Computed values

| Crystal | Space group | System | Functional | Remark | Result | expt. |
|---|---|---|---|---|---|---|
| Al3ScN4 | Amm2, No. 38 | at 5 GPa | GLLB-SC | - | calculated lowest direct bandgap 5.633 eV | - |
| Ge2Si | I41/amd, No. 141 | -1% biaxial strain in the (110) plane | DFT (LDA) | - | calculated lowest direct bandgap 0.364 eV | - |
| Zn3PbSeTe3 | Pmm2, No. 25 | on the lattice of PbCd3SeTe3 | DFT-HSE06 | - | calculated lowest direct bandgap 2.024 eV | - |
| Sn2CaBaTe4 | P2/m, No. 10 | - | DFT-HSE06 | - | calculated lowest direct bandgap 1.518 eV; harmonic average of the effective mass of holes over crystal directions 0.278 m₀ | - |
| GeS2 | I-42d | +1.2% biaxial strain in the (110) plane | mBJ | - | calculated lowest direct bandgap 3.684 eV | - |
| CdZnIn4O8 | R3m | +1.6% biaxial strain in the (0001) plane, other dimensions held | DFT-HSE06 | - | calculated lowest direct bandgap 1.981 eV; average of the two in-plane principal stresses (tension taken as positive) 5.467 GPa | - |
| ZnGeO3 | R-3 | on the lattice of ZnSnO3 | DFT-HSE06 | - | calculated lowest direct bandgap 2.848 eV | - |
| InSe | C2/m, No. 12 | +0.75% biaxial strain in the (100) plane | r²SCAN+rVV10 | doubtful: it relaxed to a cell whose proportions differ from the given one's by over 8% | calculated lowest direct bandgap 1.522 eV | unstrained InSe (rhombohedral, R3m): smallest direct gap = 1.35 eV |
| TlLi2AsBr6 | R-3, No. 148 | - | GW (G0W0@HSE06) | - | calculated lowest direct bandgap 4.112 eV | - |
| TeSO6 | R-3, No. 148 | - | DD-RSH-CAM | - | calculated lowest direct bandgap 4.155 eV | - |
| CaCd2ZnS4 | R3m | on the lattice of CaCd2ZnSe4 | HISS | - | calculated lowest direct bandgap 2.632 eV | - |
| KNaCu2Se2 | P-3m1 | -3% biaxial strain in the (0001) plane | DFT-HSE06 | - | calculated lowest direct bandgap 1.211 eV; strain-induced change in total energy 19.47 meV atom⁻¹; average of the two in-plane principal stresses (tension taken as positive) -4.960 GPa | - |
| Ga2BP3 | I-4m2, No. 119 | - | HSE06@PBE | - | calculated lowest direct bandgap 1.408 eV | - |
| Mg5ZnTe6 | P-31m | +2% uniaxial strain along [0001] | DFT-HSE06 | - | calculated lowest direct bandgap 0.601 eV; strain-induced change in total energy 2.738 meV atom⁻¹; applied uniaxial stress (σ > 0 for tension) 1.708 GPa | - |
| Ga2AgNaTe4 | I-4, No. 82 | -2.25% biaxial strain in the (001) plane | DFT-HSE06 | - | calculated lowest direct bandgap 1.690 eV; strain-induced change in total energy 3.536 meV atom⁻¹; average of the two in-plane principal stresses (tension taken as positive) -0.790 GPa | - |
| HgSe | P3221 | -1.5% uniaxial strain along [1-100] | DFT-HSE06 | - | calculated lowest direct bandgap 2.083 eV | unstrained HgSe (F-43m): band gap = 0.0 eV (zero-gap material) |
| In4ZnSb4S | R3m, No. 160 | - | HSE12s | - | calculated lowest direct bandgap 0.321 eV; harmonic average of the effective mass of holes over crystal directions 0.080 m₀ | - |
| vacancy-ordered double perovskite SnRb2Br6 | - | +1.5% biaxial strain in the (001) plane | PBE0@PBE | - | calculated lowest direct bandgap 3.050 eV | - |
| BeO2 | Pa-3 | +2% biaxial strain in the (001) plane, other dimensions held | B1WC | - | calculated lowest direct bandgap 6.156 eV | - |
| LiSr2AgO4 | P4/mmm | +1.5% uniaxial strain along [001] | TASK | - | calculated lowest direct bandgap 1.461 eV | - |
| Sn2NiRuNb2 | I-42d, No. 122 | - | DFT-HSE06 | - | calculated lowest direct bandgap 0.894 eV | - |
| Sc2AlF9 | P-3m1 | -0.8% biaxial strain in the (0001) plane | DFT-HSE06 | - | calculated lowest direct bandgap 9.021 eV; strain-induced change in total energy 0.850 meV atom⁻¹; average of the two in-plane principal stresses (tension taken as positive) -0.975 GPa | - |
| TlKTeSe4 | Cm, No. 8 | +1.6% biaxial strain in the (001) plane | MN12-SX | - | calculated lowest direct bandgap 1.700 eV | - |
| Li2Be2PBi | P4mm, No. 99 | - | HSEsol | - | calculated lowest direct bandgap 1.129 eV; harmonic average of the effective mass of holes over crystal directions 0.231 m₀ | - |
| HfS2 | R-3m | - | GW (G0W0@r²SCAN) | - | calculated lowest direct bandgap 3.365 eV | - |
| ZnS | P63mc, No. 186 | - | r²SCAN+D3(BJ)-ATM | - | calculated lowest direct bandgap 2.763 eV | ZnS (sphalerite, F-43m): band gap = 3.7 eV (0 K) |
| ZrSnI6 | R-3, No. 148 | - | GW (G0W0@r²SCAN) | - | calculated lowest direct bandgap 2.343 eV | - |
| Sn2HfS5Se | Cm, No. 8 | -4.5% uniaxial strain along [001], other dimensions held | DFT-r2SCAN | - | calculated lowest direct bandgap 1.272 eV | - |
| CaSrBa2S4 | P2/m, No. 10 | +2.25% uniaxial strain along [100] | sX-LDA | - | calculated lowest direct bandgap 2.562 eV; strain-induced change in total energy 2.850 meV atom⁻¹; applied uniaxial stress (σ > 0 for tension) 1.584 GPa | - |
| Mg2CdZnTe2Se2 | Pmm2 | - | DFT-PBEsol | - | calculated lowest direct bandgap 1.178 eV | - |
| CsIF6 | R-3, No. 148 | +2% biaxial strain in the (10-10) plane, other dimensions held | evGW0@r²SCAN | - | calculated lowest direct bandgap 7.477 eV | - |
| chalcopyrite-type CuPN2 | - | +0.8% uniaxial strain along [001] | DFT-HSE06 | - | calculated lowest direct bandgap 3.796 eV | - |